Computed values

Rb3SeF (Pm-3m) | GAM | formation energy: -1.6 eV per atom
Cs<sub>2</sub>PoBr<sub>2</sub>Cl<sub>4</sub> (I4/mmm, tetragonal) | r2SCAN | formation energy: -1.6 eV per atom
Ta4Rh3Au (I4/mmm) | PET-OMat-S (machine-learned potential) | formation energy: -0.4 eV per atom
LaAuPd<sub>2</sub> (R3m, rhombohedral) | AM05 (remark: doubtful: it includes the strain energy of another functional's geometry) | formation energy: -0.6 eV per atom
SrAg<sub>2</sub>SiTe<sub>4</sub> (I222, orthorhombic) | MS2 (remark: doubtful: it includes the strain energy of another functional's geometry) | formation energy: -0.5 eV per atom
ZnY<sub>2</sub>F<sub>8</sub> (C2/m, monoclinic) | r2SCAN+D3(BJ) | formation energy: -3.9 eV per atom
Sr3Ca5As4 (C2) | PBEsol | formation energy: -0.9 eV per atom
NiCu3Ag2 (P-3m1) | PBEsol | formation energy: 0.1 eV per atom
NbV<sub>4</sub>Ge (Cmmm, orthorhombic) | PBEsol | formation energy: -0.1 eV per atom
T2-MgAl<sub>2</sub>C<sub>2</sub> | optB88-vdW (remark: doubtful: it includes the strain energy of another functional's geometry) | formation energy: -0.2 eV per atom
Lu2Se3 (R-3c) | MS2 (remark: doubtful: it includes the strain energy of another functional's geometry) | formation energy: -1.9 eV per atom
Ca2LaTaO6 (C2/m) | r2SCAN | formation energy: -3.4 eV per atom
Sc<sub>4</sub>SnN<sub>2</sub>S (P-6m2, hexagonal) | vdW-DF2 | formation energy: -1.6 eV per atom
Tl2LiYI6 (Fm-3m) | r2SCAN | formation energy: -1.3 eV per atom
La<sub>2</sub>Pt (I4/mcm, tetragonal) | HSE06 | formation energy: -0.8 eV per atom
BaSrPb<sub>2</sub>O<sub>6</sub> (I-42m, tetragonal) | r2SCAN | formation energy: -1.9 eV per atom